Calculated properties

rVV10 run on NbPdSe6Ta [Cm], (001) plane strained biaxially by -1.5% finished: density of states within about 0.2 eV of the Fermi level = 0.177 states/eV per atom, energy relative to the unstrained cell = 3.378 meV/atom, mean in-plane stress, positive in tension = -1.591 GPa
PBEsol run on CoFeNiPt [Pmmm] finished: density of states within about 0.2 eV of the Fermi level = 0.716 states/eV per atom, spin polarisation near the Fermi level = -41.06 %, largest spin moment on one atom = 2.844 μB
LAK run on tantalum(III) nitride (TaN) [P6_3/mmc], cell parameters taken from MoN finished: density of states within about 0.2 eV of the Fermi level = 0.259 states/eV per atom
r2SCAN run on CdRuP2 [R3m], on the lattice of ZnRuP2 finished: density of states within about 0.2 eV of the Fermi level = 0.796 states/eV per atom, mean Fermi velocity = 3.949 10⁵ m/s
PBE run on Pb2CuIn [P4/mmm], on the lattice of Pt2CuIn finished: density of states within about 0.2 eV of the Fermi level = 0.300 states/eV per atom, mean Fermi velocity = 12.31 10⁵ m/s
PBEsol run on β-NiZn [Pm-3m] finished: density of states within about 0.2 eV of the Fermi level = 0.581 states/eV per atom, mean Fermi velocity = 4.800 10⁵ m/s
r2SCAN run on TaWSe4 [P-6m2] finished: density of states within about 0.2 eV of the Fermi level = 0.411 states/eV per atom
PBEsol run on chromium orthoniobate (CrNbO4) [Cmmm], +2.25% axial strain in the [010] direction finished: density of states within about 0.2 eV of the Fermi level = 0.184 states/eV per atom, spin polarisation near the Fermi level = 93.28 %, largest spin moment on one atom = 2.925 μB
PBEsol run on CuPb2Zr [P4/nmm], (001) in-plane biaxial strain of +3.6%, no out-of-plane cell relaxation finished: density of states within about 0.2 eV of the Fermi level = 0.551 states/eV per atom, mean in-plane stress, positive in tension = 5.926 GPa
PBEsol run on Co3Ge2SiTi3 [P-6], (0001) in-plane biaxial strain of +2%, no out-of-plane cell relaxation finished: density of states within about 0.2 eV of the Fermi level = 0.864 states/eV per atom, energy relative to the unstrained cell = 13.00 meV/atom, mean in-plane stress, positive in tension = 7.646 GPa
r2SCAN run on ordered Hf0.75Ti0.25N [Pm-3m] finished: density of states within about 0.2 eV of the Fermi level = 0.363 states/eV per atom
r2SCAN run on Co3Ir [Pm-3m], cell parameters taken from TaCo3 finished: density of states within about 0.2 eV of the Fermi level = 0.895 states/eV per atom, spin polarisation near the Fermi level = -45.40 %, largest spin moment on one atom = 2.046 μB